DFT results

According to DFT (LDA), Ge at the S position (Ge_S) in chalcopyrite CuAlS2 (I-42d) (1 of 16 replaced) (remark: doubtful) has a cell spin magnetic moment of 0.210 μB and a max. atomic spin moment m_s of 0.101 μB. According to DFT-HSE06, neutral antisite Ga on the Sb sublattice (Ga_Sb) (site 2 of 3) in Ga4AlAs2Sb3 (Cm) (supercell size: 30 atoms) has a calculated largest eigenvalue gap in the neighborhood of the Fermi level of 0.682 eV and a calculated energy gap between occupied and unoccupied states of 0.000 eV. According to r2SCAN0, Sc4In3N7 (Imm2) has a calculated largest eigenvalue gap in the neighborhood of the Fermi level of 3.221 eV and a calculated energy gap between occupied and unoccupied states of 3.221 eV. According to SevenNet-l3i5 (machine-learned potential), MgCd2HgSe4 (I-42m) has an arithmetic mean of the Voigt and Reuss shear moduli of 14.24 GPa, an E_VRH of 38.52 GPa, a second-order elastic constant C11 of 54.59 GPa, a second-order elastic constant C12 of 37.60 GPa, a second-order elastic constant C13 of 37.79 GPa and a second-order elastic constant C33 of 55.78 GPa. According to r2SCAN+SOC, the (10-11) surface of Nb6Ru7 (R-3m) (13.1 Å film) (remark: doubtful: it includes the strain energy of another functional's geometry) has a surface energy of 2.6 J m⁻². At the SevenNet-l3i5 (machine-learned potential) level, Gd2ZrO5 (Cmcm) shows an arithmetic mean of the Voigt and Reuss shear moduli of 42.19 GPa, an E_VRH of 114.5 GPa, a ν_VRH of 0.357, a polycrystalline longitudinal elastic wave velocity v_l of 5.586 km/s, a shear sound speed (polycrystalline) of 2.631 km/s and a Debye temperature Θ_D from the average sound velocity of 346.0 K. According to DFT-HSE06, a (11-20) slab of RbNaTlBi (~11 Å thick, indexed on the ordered crystal's axes, outermost Na replaced by In) has a calculated E_g (direct) of 0.753 eV. According to DFT-PBEsol, the Rb2AgTaS4(010) surface (Fddd) (6.8 Å thick film) has a surface energy of 0.2 J m⁻². At the SOGGA11 level, Si at the Ga position (Si_Ga) (site 3 of 4) in InGa4P4As (Cm) (1 of 12 replaced) (remark: doubtful: it includes the strain energy of another functional's geometry) shows a ΔE_sub of 1.1 eV. According to revTPSS, SrCaMgAsSb (Cmc21) (remark: doubtful: it includes the strain energy of another functional's geometry) has a formation energy from the elements of -1.1 eV/atom. At the SevenNet-l3i5 (machine-learned potential) level, Ta8Ni (I4/mmm) shows a frequency of the lowest Γ-point optical mode (negative values denote imaginary frequencies) of 56.84 1/cm. According to DFT-r2SCAN, a (11-20) slab of La2SbSe (thickness ≈ 9 Å, indexed as {110} in the underlying cubic cell) has a WF of 3.1 eV. At the DFT-r2SCAN level, a neutral vacant I site (Va_I) in Cu2ZnI4 (I-42m) (supercell size: 35 atoms) shows a cell spin magnetic moment of 1 μB and a max. atomic spin moment m_s of 0.353 μB. According to r2SCAN+SOC, the Nb3Si2(100) surface (P4/mbm) (13.4 Å thick film) has a WF of 4.3 eV. At the SevenNet-l3i5 (machine-learned potential) level, TiCuNi4 (R3m) shows a formation energy from the elements of -0.2 eV/atom. At the r2SCAN+SOC level, KCaBrI2 (P21/m) (remark: doubtful: it includes the strain energy of another functional's geometry) shows a formation energy from the elements of -2.0 eV/atom.